DFT results

PBEsol+D3 gives Cd$_2$AsCl in I-42d a hole mass (harmonic mean over directions) of 3.523 m_e, an elastic constant C11 of 40.96 GPa, an elastic constant C12 of 47.97 GPa, an elastic constant C13 of 44.90 GPa and an elastic constant C33 of 72.91 GPa.

vdW-DF-cx predicts that Bi$_2$AuK$_4$Rb in R-3m has a hole mass (harmonic mean over directions) of 0.593 m_e.

DFT (LDA) gives BaZnBiH in P3m1 a hole mass (harmonic mean over directions) of 0.094 m_e.

PBEsol+D3(BJ) predicts that MgZnCd2Te4 in Cm has a hole mass (harmonic mean over directions) of 0.237 m_e and an energy of mixing from MgCdTe2 and ZnCdTe2 in the Cm structure of 5.953 meV/atom.